First-principles data

When Mo2SeTe3 (P3m1) is calculated with GLLB-SC, the calculated direct band gap is 1.105 eV.
When Cu2In2S3Se (C2) (-0.5% uniaxial strain along [010]) is calculated with DFT-PBEsol, the lowest zone-centre optic mode frequency (negative when imaginary) is 66.37 cm^-1.
We ran rev-vdW-DF2 on WMo2ReS8 (Pmm2) (+2.4% uniaxial strain along [010], other dimensions held) and found that its near-Fermi-level density of states (DOS, window half-width ≈ 0.4 eV) is 0.236 states/eV per atom, its total energy per atom referenced to zero strain is 1.127 meV per atom and its stress along the uniaxial loading direction (positive for tension) is 0.976 GPa.
When AuAg2Bi2 (Cmce) is calculated with DFT-PBE, the near-Fermi-level density of states (DOS, window half-width ≈ 0.2 eV) is 0.432 states/eV per atom.